First-principles data

crystal & symmetry & theory & result \\
\hline
Na2FeTeO6 & R3 & r2SCAN+U & in-plane (ab) hole effective mass 3.9 m_e \\
Rb2Mo2O7 & Ama2, no. 40 & DFT-r2SCAN & effective mass of holes in the a direction 5.7 m_e; mh* (∥ b) 39 m_e; hole eff. mass (c direction) 44 m_e \\
Rb2PbCd2Te4 & C2/m, no. 12 & r2SCAN+rVV10 & mh* (∥ b) 0.38 m_e; hole eff. mass (c direction) 0.71 m_e; hole effective mass perpendicular to the bc plane 44 m_e \\
BiMnO3 & Pnma & r2SCAN+U & hole eff. mass (c direction) 1.2 m_e; effective mass of holes in the a direction 1.8 m_e; mh* (∥ b) 2.7 m_e \\
Ba2Ag2TeSF2 & P4mm & DFT-r2SCAN & in-plane (ab) hole effective mass 0.54 m_e \\
BaPr2ZnO5 & I4/mcm, no. 140 & DFT-r2SCAN & in-plane (ab) hole effective mass 1.5 m_e; hole eff. mass (c direction) 1.5 m_e \\
Cs2CeBi2S6 & C2/m, no. 12 & r2SCAN+rVV10 & hole mass 7° off the a-axis 0.77 m_e; mh* (∥ b) 0.94 m_e; effective hole mass along a direction tilted 7° from the normal to the a–b plane 4.4 m_e \\
ReF5 & C2/c, no. 15 & r2SCAN+rVV10 & hole effective mass at 2° from [10−1] 7.5 m_e; hole effective mass at 16° from [101] 16 m_e; mh* (∥ b) 34 m_e \\
RbTl2CaCl5 & Immm, no. 71 & r2SCAN+rVV10 & hole eff. mass (c direction) 0.41 m_e; effective mass of holes in the a direction 2.8 m_e; mh* (∥ b) 3.0 m_e \\
Ra4AcIr3O12 & C2/m, no. 12 & DFT-r2SCAN & effective mass of holes in the a direction 1.8 m_e; mh* (∥ b) 3.6 m_e; hole effective mass perpendicular to the ab plane 29 m_e \\
RbYMnSe3 & Cmcm, no. 63 & r2SCAN+rVV10 & mh* (∥ b) 1.4 m_e; hole eff. mass (c direction) 4.7 m_e; effective mass of holes in the a direction 7.2 m_e \\
LiErP4O12 & C2/c, no. 15 & DFT-r2SCAN & hole eff. mass (c direction) 12 m_e; hole effective mass perpendicular to the bc plane 20 m_e; mh* (∥ b) 23 m_e \\
Rb2MnO3 & Cmcm, no. 63 & r2SCAN+U & hole eff. mass (c direction) 1.1 m_e; mh* (∥ b) 10 m_e; effective mass of holes in the a direction 19 m_e \\
AgCuO2 & P63/mmc & DFT-r2SCAN & in-plane (ab) hole effective mass 0.65 m_e; hole eff. mass (c direction) 0.68 m_e \\
TlNi(BO3)2 & R-3 & r2SCAN+U & in-plane (ab) hole effective mass 1.5 m_e; hole eff. mass (c direction) 1.8 m_e \\
Rb2OsO2F4 & C2/m & DFT-r2SCAN & mh* (∥ b) 5.5 m_e \\
Lu3AgO6 & P-1, no. 2 & DFT-r2SCAN & hole effective mass at 3° from the b axis 0.66 m_e; hole mass 4° off the a-axis 6.2 m_e \\
FrFeS2 & C2/c, no. 15 & r2SCAN+rVV10 & hole effective mass at 9° from the c axis 0.81 m_e; mh* (∥ b) 1.9 m_e; valence-band hole effective mass at an angle of 9° to the reciprocal axis a* 5.1 m_e \\
CsTlGeBr2Cl2 & I4mm, no. 107 & r2SCAN+rVV10 & in-plane (ab) hole effective mass 0.15 m_e \\
Li2CdSnS4 & Pmn2_1, no. 31 & DFT-r2SCAN & effective mass of holes in the a direction 1.1 m_e; hole eff. mass (c direction) 2.0 m_e; mh* (∥ b) 2.5 m_e \\
LiTiF5 & Immm, no. 71 & DFT-r2SCAN & hole eff. mass (c direction) 3.0 m_e; mh* (∥ b) 3.6 m_e; effective mass of holes in the a direction 11 m_e \\
RaSrO2 & R-3m, no. 166 & DFT-r2SCAN & in-plane (ab) hole effective mass 2.1 m_e; hole eff. mass (c direction) 2.6 m_e \\
Sr3B2Se6 & C2/c, no. 15 & r2SCAN+rVV10 & effective hole mass mh parallel to [10−1] 0.71 m_e; mh* (∥ b) 1.1 m_e; hole effective mass at 25° from [101] 33 m_e \\
Ca2Bi2O5 & P2_1/c, no. 14 & DFT-r2SCAN & hole effective mass at 6° from the c axis 0.78 m_e; mh* (∥ b) 0.92 m_e; valence-band hole effective mass at an angle of 6° to the reciprocal axis a* 1.6 m_e \\